First-principles data

With HSE06 ΔSCF on r2SCAN geometries, we obtain for a Zn atom (neighbours O at 1.94, 1.94, 2.06, 2.14 and 2.35 Å; nearest metal Zn at 2.95 Å; 2.51 Å from the defect) at interstitial H (charge +1; as a hydroxyl; nearest metals Zn at 2.4 Å, Zn at 2.4 Å, Zn at 2.5 Å, Zn at 2.6 Å and Zn at 2.8 Å) in amorphous gallium-zinc oxide (1:5 Ga:Zn) (remark: not checked against measurements; a learned potential made the glass; includes a lasting rearrangement of the glass; without the cell's charged background, about 0.2 eV higher per unit of positive charge) a ΔBE(Zn 2p) relative to the Zn mean in the defect-free film of -0.50 eV.